{"formula": "amorphous oxide of Ga and Zn in the atomic ratio 1:2", "case": "O atom (bonded to 3 Ga; 3.76 Å from the defect) at interstitial H (charge +1; as a hydroxyl; nearest metals Ga at 2.5 Å, Zn at 2.6 Å, Zn at 2.7 Å, Ga at 2.8 Å and Zn at 3.0 Å)", "xc": "HSE06 on r2SCAN geometries", "remark": "such values missed their lab check; a learned potential made the glass; includes a lasting rearrangement of the glass", "¹⁷O NMR quadrupolar coupling parameter C_Q [MHz]": 5.00}
{"formula": "hexagonal GaN", "case": "aluminum-lithium pair (Al_Ga–Li_Ga), spin magnetic moments of 2 and 1 μB in charge states 0 and -1, respectively", "xc": "r2SCAN", "remark": "from an extrapolated curve; such values missed their lab check", "ΔE_rel at q = 0, initial geometry q = -1 [eV]": 0.23, "SHR in charge state 0, from the geometry of charge state -1": 4.8}
{"formula": "one Br atom on freestanding h-BN monolayer with a 4-atom nanopore (one B and its 3 nearest neighbours missing)", "case": "activated complex for permeation", "xc": "rev-vdW-DF2 on r2SCAN+rVV10 geometries", "remark": "bonds of the sheet break open", "total spin magnetic moment [Bohr magnetons]": 1}
{"formula": "HfSiO4", "sg": "I41/amd", "case": "vanadium (V, which isn't a vacancy) on Hf's site, charge 0, spin 1/2, about D2d symmetry, nucleus: V with 8 O at 2.05 to 2.17 Å, part of the defect and with the most spin", "xc": "PBEsol on HSE06 geometries", "net spin within the atom's Voronoi cell [electrons]": 0.993}
{"formula": "HfO4Zr", "sg": "Pc", "case": "scandium-titanium pair (Sc_Hf–Ti_Hf), polar orthorhombic phase, Hf and Zr in alternate (001) planes, charge 0, spin 1/2, about C1 symmetry, nucleus: Zr with 7 O at 2.02 to 2.29 Å, 2.28 Å from the atom with the most spin", "xc": "PBEsol on HSE06 geometries", "remark": "not checked against measurements; a lower, rearranged state exists", "e²qQ/h (⁹¹Zr) [MHz]": -32.2}
{"formula": "amorphous oxide of Ga and Zn in the atomic ratio 5:1", "case": "O atom (bonded to 3 Ga and 1 Zn; 2.26 Å from the defect) at an O vacancy holding one H (charge -1; as H on metal; the missing O was bonded to 3 Ga; nearest metals Ga at 1.6 Å, Ga at 1.7 Å, Ga at 2.1 Å, Ga at 3.2 Å and Ga at 3.6 Å)", "xc": "r2SCAN", "remark": "not checked against measurements; a learned potential made the glass; metals trap two of the electrons; without the cell's charged background, about 0.2 eV higher per unit of positive charge; with the core hole its sign may differ", "initial-state O 1s binding energy relative to the average for oxygen in the defect-free film [eV]": -0.02, "O 1s binding energy shift without final-state effects, relative to the same atom in the absence of the defect [eV]": 0.04}
{"formula": "hydroxylated wurtzite ZnO(0001), with 5.6 bridging OH per nm²", "case": "surface O atom (bonded to H and 2 Zn; accepting an H bond from O; 0.2 Å above the adsorbate-free surface's top heavy atom) beside intact adsorbed ClF3, coverage 0.92 per nm²", "xc": "r2SCAN on r2SCAN+rVV10 geometries", "remark": "the slab has an unscreened polarization field; partly dissociated, with a bond stretched by over 18%; at best metastable, as a reacted form is lower; a bond of the surface opens", "Q_Bader of O (ground state) [e]": -1.27, "QTAIM charge of O in the presence of the core hole, including the hole's charge [e]": -0.85}
{"formula": "bare β-Si3N4(10-10)", "case": "C atom (bonded to 3 H and Si; C-Si 1.84 Å; one of 2 alike) of intact adsorbed SiMe3(NMe2), coverage 0.76 per nm²", "xc": "PBEsol ΔSCF on r2SCAN+rVV10 geometries", "remark": "its lab check passed, but had no case like this; a bond of the surface opens", "EB(C 1s) (adsorbate-free surface E_vac = 0, calibrated to one experimental line) [eV]": 289.96}